Calculated properties

## tetragonal HgNa$_2$O$_2$ (I4/mmm)
PBE+D3(BJ) results
remark: doubtful
reciprocal of the direction-averaged inverse hole effective mass: 1.869 mₑ

## CdPbS2 (P-4m2)
DFT-LDA results
reciprocal of the direction-averaged inverse hole effective mass: 0.803 mₑ

## rutile tin(IV) oxide (P4$_2$/mnm), -1% biaxial strain parallel to (001)
PBEsol+SOC results
reciprocal of the direction-averaged inverse hole effective mass: 1.362 mₑ

## α-germanium(II) telluride, -0.8% biaxial strain parallel to (0001)
SCAN results
reciprocal of the direction-averaged inverse hole effective mass: 0.117 mₑ
E$_{strained}$ − E$_{unstrained}$: 1.252 meV atom⁻¹
avg. in-plane stress (+ = tension): -0.851 GPa
observed: GeTe (R3m): hole mass 0.3 m_e (2e+20 carriers per cm³, density-of-states)

## FeP2 (Pnnm), on the lattice of RuP2
DFT (PBEsol) results
remark: doubtful: the gap is so narrow that the bands may be inverted
reciprocal of the direction-averaged inverse hole effective mass: 2.250 mₑ

## rhombohedral NaNCO (R3m), at a pressure of 2.5 GPa
DFT (PBEsol) results
reciprocal of the direction-averaged inverse hole effective mass: 2.189 mₑ
C11: 47.82 GPa
C12: 23.80 GPa
C13: 34.72 GPa
C33: 123.5 GPa

## orthorhombic Si$_2$As$_2$O (Cmc2$_1$)
DFT (PBE) results
reciprocal of the direction-averaged inverse hole effective mass: 0.735 mₑ
arithmetic mean of the Voigt and Reuss shear moduli: 28.92 GPa
E$_{Hill}$: 66.85 GPa
Poisson's ratio (Voigt–Reuss–Hill average): 0.156
longitudinal sound velocity v$_l$ (polycrystalline): 4.494 km/s

## rhombohedral KSe$_3$Br (R3m)
r2SCAN meta-GGA results
remark: doubtful
reciprocal of the direction-averaged inverse hole effective mass: 2.076 mₑ

## tetragonal AlB$_2$N$_3$ (I$\bar{4}$m2), -1.6% biaxial strain parallel to (001)
MS2 results
remark: doubtful
reciprocal of the direction-averaged inverse hole effective mass: 0.773 mₑ

## tetragonal Al$_4$As$_3$Sb (I$\bar{4}$2m)
DFT-LDA results
reciprocal of the direction-averaged inverse hole effective mass: 0.215 mₑ

## zinc telluride, -2.4% biaxial strain parallel to (001)
optB86b-vdW results
reciprocal of the direction-averaged inverse hole effective mass: 0.178 mₑ
E$_{strained}$ − E$_{unstrained}$: 6.674 meV atom⁻¹
avg. in-plane stress (+ = tension): -1.595 GPa
observed: unstrained ZnTe (zincblende, F-43m): hole mass 0.65 m_e

## KInTe2 (I4/mcm), on the lattice of TlInTe2
r²SCAN+rVV10 results
reciprocal of the direction-averaged inverse hole effective mass: 0.562 mₑ

## zinc-blende SiGe, at a pressure of 1 GPa
GFN1-xTB (tight binding) results
reciprocal of the direction-averaged inverse hole effective mass: 0.212 mₑ

## hexagonal SnKP (P6$_3$mc)
DFT (PBEsol) results
reciprocal of the direction-averaged inverse hole effective mass: 0.384 mₑ
arithmetic mean of the Voigt and Reuss shear moduli: 20.06 GPa
E$_{Hill}$: 49.61 GPa
C11: 68.06 GPa
C12: 20.40 GPa

## tetragonal lead(II) titanate (P4mm), -2% biaxial strain parallel to (001)
r2SCAN meta-GGA results
reciprocal of the direction-averaged inverse hole effective mass: 0.520 mₑ
E$_{strained}$ − E$_{unstrained}$: 3.616 meV atom⁻¹
avg. in-plane stress (+ = tension): -2.513 GPa

## lithium fluoride, ε_[001] = +1.5%, uniaxial
DFT (PBE) results
remark: doubtful
reciprocal of the direction-averaged inverse hole effective mass: 2.334 mₑ

## zinc-blende CdSe (F-43m), +1.6% biaxial strain in the (111) plane
DFT-LDA results
reciprocal of the direction-averaged inverse hole effective mass: 0.146 mₑ
E$_{strained}$ − E$_{unstrained}$: 3.909 meV atom⁻¹
avg. in-plane stress (+ = tension): 1.407 GPa
observed: unstrained CdSe (P63mc): hole mass 0.6 m_e

## cubic thallium fluorosilicate (Fm$\bar{3}$m), keeping the K$_2$SiF$_6$ lattice
GLLB-SC results
reciprocal of the direction-averaged inverse hole effective mass: 1.737 mₑ

## trigonal ZnMgSSe (P3m1), at a pressure of 3 GPa
MS2 results
reciprocal of the direction-averaged inverse hole effective mass: 0.581 mₑ

## otavite (cadmium(II) carbonate) (R$\bar{3}$c)
r2SCAN meta-GGA results
reciprocal of the direction-averaged inverse hole effective mass: 1.684 mₑ

## rhombohedral Zn$_2$STe (R3m), ε_[0001] = -1.5%, uniaxial
DFT (PBEsol) results
reciprocal of the direction-averaged inverse hole effective mass: 0.199 mₑ
arithmetic mean of the Voigt and Reuss shear moduli: 27.33 GPa
E$_{Hill}$: 71.56 GPa
C11: 103.8 GPa
C12: 41.12 GPa

## fluorite-type strontium difluoride
PBE+D3(BJ) results
remark: doubtful
reciprocal of the direction-averaged inverse hole effective mass: 2.232 mₑ

## TiSi3C4 (P3m1)
DFT (PBEsol) results
reciprocal of the direction-averaged inverse hole effective mass: 0.724 mₑ
arithmetic mean of the Voigt and Reuss shear moduli: 91.10 GPa
E$_{Hill}$: 237.9 GPa
C11: 414.4 GPa
C12: 111.5 GPa

## tetragonal HgNa$_2$I$_4$ (P$\bar{4}$2m)
DFT (PBEsol) results
reciprocal of the direction-averaged inverse hole effective mass: 0.994 mₑ
C11: 14.16 GPa
C12: 3.96 GPa
C13: 4.41 GPa
C33: 3.79 GPa

## scheelite-type SrMoO4 (I41/a)
r2SCAN meta-GGA results
reciprocal of the direction-averaged inverse hole effective mass: 2.469 mₑ

## KMgBi (P4/nmm)
LDA (VWN) results
remark: doubtful
reciprocal of the direction-averaged inverse hole effective mass: 0.127 mₑ

## perovskite potassium metatantalate, -1.2% biaxial strain parallel to (001)
WC results
remark: doubtful
reciprocal of the direction-averaged inverse hole effective mass: 1.441 mₑ

## cubic disodium telluride (Fm$\bar{3}$m), -1.6% biaxial strain parallel to (001)
WC results
reciprocal of the direction-averaged inverse hole effective mass: 0.636 mₑ
E$_{strained}$ − E$_{unstrained}$: 1.976 meV atom⁻¹
avg. in-plane stress (+ = tension): -0.624 GPa

## BaCuSF (P4/nmm)
LDA+U results
remark: doubtful
reciprocal of the direction-averaged inverse hole effective mass: 0.805 mₑ

## zinc-blende boron monophosphide, +3.38% [110]/[001] shear strain
revPBE results
reciprocal of the direction-averaged inverse hole effective mass: 0.291 mₑ

## BaSrMg4Sb4 (C2/m)
DFT (PBEsol) results
reciprocal of the direction-averaged inverse hole effective mass: 0.220 mₑ
arithmetic mean of the Voigt and Reuss shear moduli: 26.16 GPa
E$_{Hill}$: 64.48 GPa
highest phonon frequency at q = 0 for the cell used in the calculation: 266.9 cm-1
alloy formation enthalpy from the P$\bar{3}$m1 parent compounds BaMg$_2$Sb$_2$ and SrMg$_2$Sb$_2$: 3.446 meV atom⁻¹
Poisson's ratio (Voigt–Reuss–Hill average): 0.232

## trigonal Al$_3$PAs$_2$ (P3m1), -1% biaxial strain parallel to (10$\bar{1}$0)
DFT (PBEsol) results
reciprocal of the direction-averaged inverse hole effective mass: 0.287 mₑ
E$_{strained}$ − E$_{unstrained}$: 2.130 meV atom⁻¹
avg. in-plane stress (+ = tension): -1.532 GPa